First-principles data

the reaction Ru(Me-amd)2(CO)2* → Ru(CH3NC(CH3)NCH2)(Me-amd)(CO)2* + H* on Ru(10-15), Me-amd: N,N'-dimethylacetamidinate / harmonic transition-state theory on optB88-vdW//rev-vdW-DF2 (remark: the same calculation in rev-vdW-DF2 missed its lab check on barriers; DFT didn't follow the whole path) / base-10 logarithm of the forward reaction rate constant in s⁻¹ at 200 °C: 5.8 / base-10 logarithm of the forward reaction rate constant in s⁻¹ at 300 °C: 7.1 / base-10 logarithm of the forward reaction rate constant in s⁻¹ at 400 °C: 8.1 / log10 of the reverse reaction rate per site in s⁻¹ at unit coverages and 300 °C: 2.7 / log10 of the reactive uptake coefficient per gas-surface collision at T = 300 °C: 0.0